DFT results

formula  space group  system  method  remark  result  measured
Ca₂AgSi₃  Fmmm  r²SCAN geometry, a < b < c setting  HSE06 + Boltzmann transport with a constant mean free path  not checked against measurements  orbital MR (B ⊥ I, Bλ = 100 T nm, three-axis average) 0.69 %; orbital MR (B ⊥ I, Bλ = 1000 T nm, three-axis average) 33 %; orbital magnetoresistance with field parallel to current (average of three axes, B times mean free path = 100 T nm) 0.15 %; orbital magnetoresistance with field parallel to current (average of three axes, B times mean free path = 1000 T nm) 2.6 %  -
InGaZnO₄ (amorphous, quench rate = 3 K/ps)  -  H atom (neighbours Zn at 1.61 Å (which has 3 O), In at 2.02 Å (4 O); nearest O at 2.59 and 2.65 Å) at an O vacancy holding one H (charge -1; as H on metal; the missing O was bonded to 2 In, 1 Ga and 1 Zn; nearest metals In at 1.3 Å, In at 2.1 Å, Ga at 2.3 Å, Zn at 2.7 Å and Ga at 3.4 Å)  LAK on r²SCAN geometries  such values missed their lab check, which had only other elements; a learned potential made the glass; metals trap two of the electrons, and in HSE06 such forms are almost never as stable as charge +1  ²H NMR quadrupolar coupling parameter C_Q 0.064 MHz; quadrupole asymmetry parameter η 0.23  -
HfO₂ in the amorphous state  -  reaction Hf-O + NH3 → Hf-NH2 + H-O of one molecule with one Hf-O bond, a single typical 2.04 Å bond between the attacked Hf (bound to 6 O) and the leaving O (bound to 3 Hf, angles to the bond 103° and 140°)  r²SCAN+rVV10  a learned potential made the glass  computed supercell bandgap at the Γ point prior to insertion of the molecule 4.52 eV; computed cell bandgap at the Γ point with the molecule adjacent, prior to reaction 4.55 eV  -
wurtzite ZnO  P6₃mc  Al–Mg complex (Al_Zn–Mg_Zn), in the q = +1 charge state  DFT (r2SCAN)  -  net Bader charge of one oxygen atom located 1.0 Å from the centre of the defect -1.51 e; net Bader charge of one oxygen atom located 2.0 Å from the centre of the defect -1.45 e; average Bader charge of 2 O atoms 2.5 Å from the defect center -1.36 e; average Bader charge of 4 Zn atoms 2.8 Å from the defect center 1.27 e; average Bader charge of 2 O atoms 3.0 Å from the defect center -1.44 e; net Bader charge of one oxygen atom located 3.4 Å from the centre of the defect -1.36 e  -
180°-twisted MoSe₂-on-WSe₂ bilayer with eclipsed cations and staggered anions (AbA CbC)  -  stacking notation starts at the bottom, capitals mark anions, common in-plane lattice imposed on the layers  DFT (LDA)  not checked against measurements  energy difference ΔE with respect to the AbA BaB stacking order 36.03 meV per unit cell; vertical separation between the closest atomic planes of neighboring layers 3.206 Å; electrostatic potential jump from the vacuum below to the vacuum above -41.5 mV; interlayer shear mode frequency in the rigid-layer approximation 10.7 cm^-1; LB mode frequency (rigid-layer approximation) 23.4 cm^-1  -
SiO2 on Si(001) under 1.5% biaxial tension  -  Si atom (bonded to 4 O at 1.61 to 1.63 Å; 1.1 Å into the amorphous SiO2 from the interface) in a stack  hybrid DFT (HSE06)  one small model of the interface  silicon partial atomic charge (IAO scheme, ground state) 1.83 e  -
Rh monomer on bare InP(110)  -  -  r²SCAN+rVV10  -  adatom–P bond length (shortest) at the lowest-barrier diffusion transition state 2.25 Å; Δz from the clean surface's topmost atom, at the saddle point of the hop with the lowest activation energy -0.40 Å; net atomic charge from Bader analysis at the saddle of the easiest hop -0.27 e; magnitude of the adatom's Hirshfeld magnetic moment (spin only) at the easiest hop's transition state 0.56 μ_B  -
NbAs  I4₁md  free-standing (001) slab, 1.18 nm thick,, 8-atomic-layer slab, asymmetric termination, ordered H adsorption on the Nb-terminated top side at a coverage of 8.3 × 10¹⁴ atoms/cm²  PBEsol on rescaled r²SCAN geometries  not checked against measurements  surface binding energy per adsorbed H atom with respect to ½ H₂ (negative if favourable, not ZPE-corrected) -0.90 eV  -
t-phase ZrO₂ (P42/nmc) with 12.5% Fe (cation-site basis) and 3.12% compensating O vacancies (O-site basis)  -  zero external stress, random alloy modelled by one Zr₂₈Fe₄O₆₂ SQS  DFT (LDA)  not checked against measurements; the tetragonal cell is distorted, and is tetragonal only on average; the gap is narrow, which makes responses unsure  mean optical dielectric constant 5.83  -
amorphous Ga-Zn-O with Ga:Zn = 1:2  -  Ga atom (neighbours O at 1.84, 1.87 and 1.93 Å; H at 1.55 Å; nearest metal Zn at 3.15 Å; 1.55 Å from the defect) at an O vacancy holding one H (charge -1; as H on metal; the missing O was bonded to 2 Ga and 2 Zn; nearest metals Ga at 1.8 Å, Zn at 2.6 Å, Zn at 2.8 Å, Zn at 3.3 Å and Zn at 3.4 Å)  LAK ΔSCF on r²SCAN geometries  not checked against measurements; a learned potential made the glass; metals trap two of the electrons, and in HSE06 such forms are almost never as stable as charge +1; includes a lasting rearrangement of the glass; without the cell's charged background, about 0.2 eV higher per unit of positive charge  ΔE_B(Ga 2p) with respect to the pristine-film Ga average 0.09 eV  -
gas-phase reaction SnMe3(NSi2H6) → SnMe3 + NSi2H6  -  NSi2H6: disilylamido  r²SCAN-D4//PBE0-D3(BJ)  not checked against measurements  BDE at 298 K 339.0 kJ mol⁻¹  -
VSi₂ (112̄2) surface  P6₂22  outer planes as cut: VSi2/VSi2/VSi/Si at depths of 0.0/0.3/1.5/1.6 Å  rev-vdW-DF2  not checked against measurements  vacuum work function 4.57 eV  VSi2 (P6222): work function 3.2 eV (298 K)